transition-state theory on rev-vdW-DF2//r²SCAN+rVV10 gives tricarbonyl(trimethylenemethane)ruthenium adsorbed on a full inhibitor layer of trichloro(propyl)silane (bound by Si(nPr)Cl3 → SiC3H7Cl2* + Cl*; 1.7 per nm²) on pristine (100) surface of TiN (1.78 nm² cell) (remark: not checked against measurements; with estimated vibrations) an Arrhenius desorption activation energy of the intact molecule at 250 °C of 0.90 eV, a 150 °C rate constant for desorption as the intact molecule, as log10(k/s⁻¹) of 8.6, a 250 °C rate constant for desorption as the intact molecule, as log10(k/s⁻¹) of 10.6 and a 350 °C rate constant for desorption as the intact molecule, as log10(k/s⁻¹) of 12.0.

transition-state theory on r²SCAN+rVV10 predicts that H2O adsorbed on a full inhibitor layer of butanethiol (bound by BuSH + OH* → C4H9S* + H2O; 2.7 per nm²) on amorphous TiO2 with 4.1 OH per nm² (1.46 nm² cell) (remark: this method missed its lab check on layers' densities and losses; one patch of a glass that a learned potential made) has an Arrhenius desorption activation energy of the intact molecule at 250 °C of 0.76 eV, a log10(ν_des / s⁻¹) for desorption of the intact molecule at 250 °C of 15.9, a 150 °C rate constant for desorption as the intact molecule, as log10(k/s⁻¹) of 6.8, a 250 °C rate constant for desorption as the intact molecule, as log10(k/s⁻¹) of 8.6, a 350 °C rate constant for desorption as the intact molecule, as log10(k/s⁻¹) of 9.7 and a 450 °C rate constant for desorption as the intact molecule, as log10(k/s⁻¹) of 10.5.

transition-state theory on optB88-vdW//r²SCAN+rVV10 gives MoOCl4 adsorbed on a full inhibitor layer of pyridine (bound by pyridine → C5H4N* + ½ H2; 4.7 per nm²) on bare W(110) surface (1.48 nm² cell) (remark: not checked against measurements; each molecule is taken to wait as the bound ion; the adsorbed precursor is ionized, so this holds only at about one per cell; with estimated vibrations) an Arrhenius desorption activation energy of the intact molecule at 400 °C of 2.28 eV, a 250 °C rate constant for desorption as the intact molecule, as log10(k/s⁻¹) of -5.4, a 400 °C rate constant for desorption as the intact molecule, as log10(k/s⁻¹) of -0.5 and a 550 °C rate constant for desorption as the intact molecule, as log10(k/s⁻¹) of 2.6.

transition-state theory on rev-vdW-DF2//r²SCAN+rVV10 gives SiH4 adsorbed on model SiOCH: methylated a-SiO2, 2.8 Si-CH3 nm⁻², 1.4 OH nm⁻² (1.45 nm² cell) (remark: not checked against measurements; one patch of a glass that a learned potential made; the slab may have a lower form) an Arrhenius desorption activation energy of the intact molecule at 250 °C of 0.18 eV, a 150 °C rate constant for desorption as the intact molecule, as log10(k/s⁻¹) of 11.7, a 250 °C rate constant for desorption as the intact molecule, as log10(k/s⁻¹) of 12.1, a 350 °C rate constant for desorption as the intact molecule, as log10(k/s⁻¹) of 12.4 and a 450 °C rate constant for desorption as the intact molecule, as log10(k/s⁻¹) of 12.5.

transition-state theory on optB88-vdW//r²SCAN+rVV10 gives HfI4 adsorbed on bare Pt(111) surface (1.07 nm² cell) (remark: not checked against measurements; its electronic state is in doubt) an Arrhenius desorption activation energy of the intact molecule at 250 °C of 3.51 eV, a 150 °C rate constant for desorption as the intact molecule, as log10(k/s⁻¹) of -24.0, a 250 °C rate constant for desorption as the intact molecule, as log10(k/s⁻¹) of -16.0, a 350 °C rate constant for desorption as the intact molecule, as log10(k/s⁻¹) of -10.6 and a 450 °C rate constant for desorption as the intact molecule, as log10(k/s⁻¹) of -6.7.

transition-state theory on optB88-vdW//r²SCAN+rVV10 predicts that (cyclopentadienyl)tris(dimethylamido)hafnium adsorbed on a full inhibitor layer of CF3COOH (bound by CF3COOH + NH2* → C2O2F3* + NH3; 3.4 per nm²), less one molecule per cell, on amorphous Si3N4 surface with 4.3 NH2 nm⁻² and 4.3 NH nm⁻² (1.16 nm² cell) (remark: not checked against measurements; one patch of a glass that a learned potential made; the slab has a lower form; with estimated vibrations) has an Arrhenius desorption activation energy of the intact molecule at 250 °C of 1.20 eV, a 150 °C rate constant for desorption as the intact molecule, as log10(k/s⁻¹) of 4.8, a 250 °C rate constant for desorption as the intact molecule, as log10(k/s⁻¹) of 7.5 and a 350 °C rate constant for desorption as the intact molecule, as log10(k/s⁻¹) of 9.4.

transition-state theory on optB88-vdW//r²SCAN+rVV10 gives (cyclopentadienyl)tris(dimethylamido)hafnium adsorbed on a full inhibitor layer of trichloro(propyl)silane (bound by Si(nPr)Cl3 + H* → SiC3H7Cl2* + HCl; 2.5 per nm²) on amorphous HfO2 with 6.7 OH/nm² (1.19 nm² cell) (remark: not checked against measurements; one patch of a glass that a learned potential made; with estimated vibrations) an Arrhenius desorption activation energy of the intact molecule at 250 °C of 0.97 eV, a 150 °C rate constant for desorption as the intact molecule, as log10(k/s⁻¹) of 7.6, a 250 °C rate constant for desorption as the intact molecule, as log10(k/s⁻¹) of 9.8 and a 350 °C rate constant for desorption as the intact molecule, as log10(k/s⁻¹) of 11.3.

transition-state theory on r²SCAN+rVV10 predicts that HfCl4 adsorbed on a full inhibitor layer of bis(dimethylamino)dimethylsilane (bound by SiMe2(NMe2)2 + H* → SiC4H12N* + C2H7N; 1.9 per nm²) on disordered RuO2 layer on Ru(0001), with 3.8 OH per nm² (a model of ruthenium's native oxide) (1.57 nm² cell) (remark: not checked against measurements; one patch of a glass that a learned potential made; with estimated vibrations) has an Arrhenius desorption activation energy of the intact molecule at 250 °C of 0.64 eV, a log10(ν_des / s⁻¹) for desorption of the intact molecule at 250 °C of 18.7, a 150 °C rate constant for desorption as the intact molecule, as log10(k/s⁻¹) of 11.1 and a 250 °C rate constant for desorption as the intact molecule, as log10(k/s⁻¹) of 12.6.